{"formula": "ThPo2Br2", "sg": "No. 12", "case": "(110) surface plane, 11.8 Å thin film", "xc": "HSE06", "remark": "doubtful: it includes the strain energy of another functional's geometry", "surface energy per unit area [J m⁻²]": 0.15}